Computed values

compound  space group  system  theory  result
tetragonal MgSn<sub>3</sub>O<sub>4</sub>  P4mm  -  rev-vdW-DF2  lowest q = 0 optical phonon frequency ν<sub>opt</sub> (minus sign if imaginary) 34.54 1/cm
trigonal NiAuCu<sub>3</sub>In  P3m1  -  PET-OMat-S (machine-learned potential)  lowest q = 0 optical phonon frequency ν<sub>opt</sub> (minus sign if imaginary) 68.28 1/cm
rhombohedral Ge<sub>6</sub>SnSSe<sub>6</sub>  R3m  -  GGA-PBEsol  lowest q = 0 optical phonon frequency ν<sub>opt</sub> (minus sign if imaginary) 32.38 1/cm
CsBiS2  R3m  -  r²SCAN  lowest q = 0 optical phonon frequency ν<sub>opt</sub> (minus sign if imaginary) 36.63 1/cm
trigonal P<sub>2</sub>Se<sub>3</sub> (diphosphorus triselenide)  P-3m1  -  MACE-MPA-0+D3(BJ) (machine-learned potential)  lowest q = 0 optical phonon frequency ν<sub>opt</sub> (minus sign if imaginary) 70.33 1/cm
Ti6SnBi2  P-62m  -  PET-OMat-S (machine-learned potential)  lowest q = 0 optical phonon frequency ν<sub>opt</sub> (minus sign if imaginary) 63.53 1/cm
monoclinic Al<sub>2</sub>TeSe<sub>4</sub>  C2/m  -  rVV10  lowest q = 0 optical phonon frequency ν<sub>opt</sub> (minus sign if imaginary) 53.03 1/cm
Y3NbO7  Cmcm  -  r²SCAN  lowest q = 0 optical phonon frequency ν<sub>opt</sub> (minus sign if imaginary) -94.90 1/cm; ε<sub>∞</sub> (isotropic average) 4.520; n<sub>∞</sub> (orientational average) 2.126
monoclinic GaVO<sub>4</sub> (gallium vanadate)  C2/m  -  CHGNet 0.3.0+D3(BJ) (machine-learned potential)  lowest q = 0 optical phonon frequency ν<sub>opt</sub> (minus sign if imaginary) 77.94 1/cm
trigonal HgInTeI  P3m1  -  DFT-LDA  lowest q = 0 optical phonon frequency ν<sub>opt</sub> (minus sign if imaginary) 24.76 1/cm
rock-salt thallium(I) chloride  Fm-3m  +2% equibiaxial strain in (110)  PET-OMat-S (machine-learned potential)  lowest q = 0 optical phonon frequency ν<sub>opt</sub> (minus sign if imaginary) 44.39 1/cm
monoclinic CuPd<sub>4</sub>Se  C2/m  -  MACE-MPA-0 (machine-learned potential)  lowest q = 0 optical phonon frequency ν<sub>opt</sub> (minus sign if imaginary) -39.10 1/cm
hexagonal Cu<sub>2</sub>Ge<sub>3</sub>  P6<sub>3</sub>/mmc  -  HSE  lowest q = 0 optical phonon frequency ν<sub>opt</sub> (minus sign if imaginary) 47.19 1/cm
Cs4Rb2SbP  P-6m2  -  r²SCAN  lowest q = 0 optical phonon frequency ν<sub>opt</sub> (minus sign if imaginary) 30.35 1/cm
V9S8  P1  -  PET-OMat-S (machine-learned potential)  lowest q = 0 optical phonon frequency ν<sub>opt</sub> (minus sign if imaginary) 123.0 1/cm
orthorhombic Zr<sub>2</sub>Co<sub>2</sub>Au  Immm  -  PET-OMat-S (machine-learned potential)  lowest q = 0 optical phonon frequency ν<sub>opt</sub> (minus sign if imaginary) 100.2 1/cm
orthorhombic Nb<sub>2</sub>Ru<sub>3</sub>IrCo<sub>2</sub>  Pmm2  -  SevenNet-0 (machine-learned potential)  lowest q = 0 optical phonon frequency ν<sub>opt</sub> (minus sign if imaginary) 68.68 1/cm
Hg3Zn5S6Te2  P3m1  -  PET-OMAD-S (machine-learned potential)  lowest q = 0 optical phonon frequency ν<sub>opt</sub> (minus sign if imaginary) 14.63 1/cm
orthorhombic Ir<sub>2</sub>PtNi  Pmm2  -  GGA-PBEsol  lowest q = 0 optical phonon frequency ν<sub>opt</sub> (minus sign if imaginary) 96.88 1/cm
tetragonal InAlB<sub>2</sub>As<sub>4</sub>  I-42m  -  GGA-PBEsol  lowest q = 0 optical phonon frequency ν<sub>opt</sub> (minus sign if imaginary) 84.87 1/cm
orthorhombic In<sub>5</sub>N<sub>2</sub>P<sub>3</sub>  Imm2  -  PET-OMat-S (machine-learned potential)  lowest q = 0 optical phonon frequency ν<sub>opt</sub> (minus sign if imaginary) 53.35 1/cm
In2MnZnF6  Fm-3m  -  r²SCAN  lowest q = 0 optical phonon frequency ν<sub>opt</sub> (minus sign if imaginary) -39.46 1/cm
Cd3Be2Se5  Imm2  -  SG4  lowest q = 0 optical phonon frequency ν<sub>opt</sub> (minus sign if imaginary) 29.07 1/cm
Ta5Cr4Mo  P4/mmm  -  HSE  lowest q = 0 optical phonon frequency ν<sub>opt</sub> (minus sign if imaginary) -35.32 1/cm
tetragonal VMnAl<sub>2</sub>  P4/mmm  -  SevenNet-0 (machine-learned potential)  lowest q = 0 optical phonon frequency ν<sub>opt</sub> (minus sign if imaginary) 130.0 1/cm
orthorhombic K<sub>2</sub>PdF<sub>3</sub>Cl  Amm2  -  WC  lowest q = 0 optical phonon frequency ν<sub>opt</sub> (minus sign if imaginary) 75.16 1/cm
orthorhombic CBr<sub>3</sub>F (tribromofluoromethane)  Pnma  under 1.5 GPa  r2SCAN+D3(BJ)  lowest q = 0 optical phonon frequency ν<sub>opt</sub> (minus sign if imaginary) 23.51 1/cm
tetragonal Sr<sub>2</sub>Sc<sub>2</sub>O<sub>5</sub>  P4/mmm  -  GGA-PBEsol  lowest q = 0 optical phonon frequency ν<sub>opt</sub> (minus sign if imaginary) -46.44 1/cm; ε<sub>∞</sub> (isotropic average) 4.323; n<sub>∞</sub> (orientational average) 2.079; birefringence Δn (n<sub>e</sub> − n<sub>o</sub>) -0.052
UNi2P2O10  P-1  -  PET-OMat-S (machine-learned potential)  lowest q = 0 optical phonon frequency ν<sub>opt</sub> (minus sign if imaginary) 99.89 1/cm
tetragonal Mn<sub>4</sub>BC  P4/mbm  -  GGA-PBEsol  lowest q = 0 optical phonon frequency ν<sub>opt</sub> (minus sign if imaginary) -52.20 1/cm
LiVIrAl  F-43m  -  PET-OMat-S+D3(BJ) (machine-learned potential)  lowest q = 0 optical phonon frequency ν<sub>opt</sub> (minus sign if imaginary) 222.2 1/cm
CoNi8  I4/mmm  -  SevenNet-0 (machine-learned potential)  lowest q = 0 optical phonon frequency ν<sub>opt</sub> (minus sign if imaginary) 174.1 1/cm